compound & system & functional & remark & result \\
\hline
amorphous In-Ga mixed oxide with a molar In-to-Ga ratio of 1:2 & O atom (bonded to 3 In and 1 Ga at 2.11 to 2.31 Å), sample 2, generated by quenching, no defect introduced & DFT-r2SCAN & such values missed their lab check; a learned potential made the glass & ¹⁷O NMR quadrupolar coupling parameter C_Q -2.26 MHz; quadrupolar asymmetry parameter η$_Q$ 0.86 \\
low-density amorphous InGaZnO$_4$ (5.24 g/cm³) & O atom (bonded to 1 In, 2 Ga and 1 Zn at 1.87 to 2.37 Å), sample 6, generated by quenching, no defect introduced & LAK on r2SCAN geometries & such values missed their lab check; a learned potential made the glass; the sign means little, as η is near 1 & ¹⁷O NMR quadrupolar coupling parameter C_Q 2.57 MHz \\
amorphous In-Ga mixed oxide with a molar In-to-Ga ratio of 1:1 & O atom (bonded to 1 In and 2 Ga; 1.50 Å from the defect) at interstitial H (charge +1; as a hydroxyl; nearest metals Ga at 2.4 Å, Ga at 2.5 Å, In at 2.5 Å, In at 2.6 Å and Ga at 3.1 Å) & LAK on r2SCAN geometries & such values missed their lab check; a learned potential made the glass & ¹⁷O NMR quadrupolar coupling parameter C_Q 3.03 MHz \\
amorphous In-Ga-Zn oxide (In:Ga:Zn = 10:1:1) & O atom (bonded to 4 In; 2.99 Å from the defect) at interstitial H (charge -1; as H on metal; nearest metals In at 1.8 Å, In at 2.1 Å, In at 2.8 Å, In at 2.8 Å and In at 2.8 Å) & HSE06 on r2SCAN geometries & such values missed their lab check; a learned potential made the glass; usually not the lowest form at this charge & ¹⁷O NMR quadrupolar coupling parameter C_Q -2.25 MHz \\
non-crystalline Ga$_2$O$_3$ & O atom (bonded to 3 Ga; 3.28 Å from the defect) at interstitial H (charge +1; as a hydroxyl; nearest metals Ga at 2.5 Å, Ga at 2.7 Å, Ga at 2.8 Å, Ga at 2.8 Å and Ga at 2.8 Å) & HSE06 on r2SCAN geometries & such values missed their lab check; a learned potential made the glass & ¹⁷O NMR quadrupolar coupling parameter C_Q 5.63 MHz \\
amorphous Ga-Zn mixed oxide with a molar Ga-to-Zn ratio of 2:1 & O atom (bonded to 2 Ga and 1 Zn; 3.73 Å from the defect) at interstitial H (charge -1; as a hydroxyl; nearest metals Ga at 2.5 Å, Ga at 2.5 Å, Zn at 2.6 Å, Zn at 2.7 Å and Ga at 3.1 Å) & HSE06 on r2SCAN geometries & such values missed their lab check; a learned potential made the glass; metals trap two of the electrons, and in HSE06 such forms are almost never as stable as charge +1; includes a lasting rearrangement of the glass & ¹⁷O NMR quadrupolar coupling parameter C_Q 4.55 MHz \\
amorphous 1:2:1 indium-gallium-zinc oxide & O atom (bonded to 2 Ga and 2 Zn; 3.61 Å from the defect) at interstitial H (charge -1; as H on metal; nearest metals Ga at 1.7 Å, Zn at 1.7 Å, Ga at 2.5 Å, Zn at 2.7 Å and Ga at 3.0 Å) & HSE06 on r2SCAN geometries & such values missed their lab check; a learned potential made the glass; usually not the lowest form at this charge; includes a lasting rearrangement of the glass; the sign means little, as η is near 1 & ¹⁷O NMR quadrupolar coupling parameter C_Q 3.93 MHz \\
amorphous In-Zn oxide (In:Zn = 1:1) & O atom (bonded to 2 In and 2 Zn; 2.57 Å from the defect) at an O vacancy holding one H (charge -1; as H on metal; the missing O was bonded to 1 In and 3 Zn; nearest metals Zn at 1.8 Å, Zn at 2.1 Å, In at 2.2 Å, Zn at 2.4 Å and Zn at 3.3 Å) & DFT-r2SCAN & such values missed their lab check; a learned potential made the glass; it may ionize in a larger cell; metals trap two of the electrons, and in HSE06 such forms are almost never as stable as charge +1 & ¹⁷O NMR quadrupolar coupling parameter C_Q 1.64 MHz; quadrupolar asymmetry parameter η$_Q$ 0.66 \\
amorphous Ga-Zn mixed oxide with a molar Ga-to-Zn ratio of 1:1 & O atom (bonded to 2 Ga and 1 Zn at 1.82 to 2.04 Å), sample 1, generated by quenching, no defect introduced & HSE06 on r2SCAN geometries & such values missed their lab check; a learned potential made the glass & ¹⁷O NMR quadrupolar coupling parameter C_Q 5.87 MHz \\
amorphous 4:1:1 indium-gallium-zinc oxide & O atom (bonded to 1 In, 2 Ga and 1 Zn at 1.83 to 2.39 Å), sample 1, generated by quenching, no defect introduced & HSE06 on r2SCAN geometries & such values missed their lab check; a learned potential made the glass & ¹⁷O NMR quadrupolar coupling parameter C_Q -3.85 MHz \\
amorphous 1:1:4 indium-gallium-zinc oxide & O atom (of a hydroxyl; neighbours Zn at 2.06 Å (which has 5 O), In at 2.12 Å (6 O); H at 0.971 Å; 0.97 Å from the defect) at interstitial H (charge -1; as a hydroxyl; nearest metals In at 2.4 Å, Zn at 2.5 Å, In at 2.6 Å, Zn at 2.6 Å and Ga at 3.5 Å) & HSE06 on r2SCAN geometries & such values missed their lab check; a learned potential made the glass; it may ionize in a larger cell; metals trap two of the electrons, and in HSE06 such forms are almost never as stable as charge +1 & ¹⁷O NMR quadrupolar coupling parameter C_Q -6.16 MHz; quadrupolar asymmetry parameter η$_Q$ 0.65 \\
amorphous 1:3:6 indium-gallium-zinc oxide & O atom (bonded to 2 Ga and 1 Zn at 1.84 to 2.02 Å), sample 3, generated by quenching, no defect introduced & DFT-r2SCAN & such values missed their lab check; a learned potential made the glass & ¹⁷O NMR quadrupolar coupling parameter C_Q 5.42 MHz; quadrupolar asymmetry parameter η$_Q$ 0.27 \\